First-principles data

At the LDA level, SrHfO3 (perovskite) ((001) film, +1% biaxial epitaxial strain, Pnma, apc ≤ bpc) (remark: the same calculation in PBEsol on the r2SCAN+rVV10 structure missed its lab check) shows an optical permittivity along a of 4.48, an optical permittivity along b of 4.48 and an optical permittivity along c of 4.43. According to PBE0-D3(BJ)//ωB97X-D3(BJ), the WCl5⁺ + NCO + 2e⁻ channel in electron ionization of gas-phase WCl5(NCO) (remark: not checked against measurements) has a thermochemical threshold energy at 0 K of 11.25 eV. At the GGA-PBEsol level, wurtzite GaN with Sc on 41.7% of the cation sites ((0001) film at -2% biaxial strain, one quasi-random Ga28Sc20N48 cell, uniform polarization reversal through the layered hexagonal structure) (remark: the same calculation in r2SCAN+rVV10 missed its lab check; real films switch at far lower fields) shows an intrinsic coercive field from the path's steepest slope (forward) of 27.3 MV/cm and an intrinsic coercive field from the path's steepest slope (backward) of 27.0 MV/cm. According to HSE06 on r2SCAN geometries, an O atom (bonded to 1 Ga and 2 Zn at 1.83 to 1.96 Å) in low-density a-InGaZnO4 (ρ = 5.53 g/cm³) (non-defective cell, melt-quench realization 2) (remark: such values missed their lab check; a learned potential made the glass) has a quadrupole coupling C_Q of ¹⁷O of 3.25 MHz. At the binary-encounter-Bethe (BEB) theory on Hartree-Fock orbitals with an ωB97M-V threshold level, gaseous AcOtBu (name: tert-butyl acetate) (remark: not checked against measurements) shows a total electron-impact ionization cross section at 10 eV of 0.00646 Å², a total electron-impact ionization cross section at 12 eV of 0.190 Å², a total electron-impact ionization cross section at 15 eV of 1.01 Å², a total electron-impact ionization cross section at 20 eV of 4.31 Å², a total electron-impact ionization cross section at 30 eV of 10.0 Å² and a total electron-impact ionization cross section at 50 eV of 15.3 Å². At the TASK level, interstitial H near the interface of HfO2 on In-terminated InP(001) (0.1 Å into the amorphous HfO2 from interface 2, the lower cation-terminated (001) face of InP against HfO2, bonded to 1 O at charge +1, bonded to 1 O at charge -1) (remark: one site in one model; one charge is only metastable; the H stays a proton, with its electrons on the stack's own atoms; the same calculation in HSE06 missed its lab check) shows a transition level above valence band of InP (+1/0) of 1.87 eV. According to r2SCAN+rVV10, monoclinic (P21/c) ZrO2 with In on 6.25% of the cation sites and compensating vacancies on 1.56% of the O sites (clamped to the polar phase's (111) plane at +2% biaxial strain, in its own lowest orientation, one quasi-random Zr30In2O63 cell) has a density of 6.051 g/cm³ and an effective polar phonon frequency of 337 cm-1. According to r2SCAN + Landauer transport, the Σ13 (31-40)[0001] symmetric tilt grain boundary in hcp Ru (remark: this method missed its lab check) has a specific resistance of 0.691 fΩ m², a mean electron reflection probability of 50.2 % and a Landauer conductance per area of 0.7257 ×10¹⁵ S/m². At the r²SCAN level, interstitial K in a-SiN:H with 20 at.% H (charge state +1, averaged over the lowest-energy site in each cell) (remark: the glass is a bond-switching model; the guest binds to a flaw of the glass in some cells) shows a Bader charge of K of 0.83 e and a net spin moment of 0 μB. At the HSE06 band edges on the r2SCAN+rVV10 line-up level, the Au/o-HfO2/Au stack in short circuit ((001)-oriented Pca2_1 film, (111)-oriented metal) (8 cation layers thick, fcc Au strained to match the film, abrupt interfaces, single domain, polarization referenced to cubic fluorite) (remark: this method missed its lab check; an electrode reconstructed) shows an electron barrier (interface that the polarization points away from) of 3.56 eV, an electron barrier (interface that the polarization points toward) of 3.59 eV, a hole barrier (interface that the polarization points away from) of 2.63 eV and a hole barrier (interface that the polarization points toward) of 2.60 eV. At the HISS level, interstitial O in amorphous In-Ga-Zn oxide (In:Ga:Zn = 1:1:4) (at a site where it rests at charge 0 as a peroxide ion, with O bonded to Zn at 2.02 Å, Zn at 2.06 Å, In at 2.62 Å, and O bonded to Zn at 2.03 Å, Zn at 2.05 Å, Zn at 2.10 Å, Fermi level at the conduction band minimum, against ½O2) (remark: a learned potential made the glass; not checked against measurements, and a related check on crystals missed; one site in one model) shows a formation energy (charge 0) of 0.65 eV and a formation energy (charge -2) of -1.40 eV. According to r²SCAN, Nb at the Σ13 (431)[-111] symmetric tilt grain boundary in bcc Mo (Γ = 1/1.01 atoms/nm²) (remark: only its sign was checked against measurements) has a Rice-Wang change in the work of separation per solute atom (negative if embrittling) (solute at its most stable site on either fracture surface) of 0.12 eV and a change in the work of separation per area (solute at its most stable site on either fracture surface) of 0.02 J/m².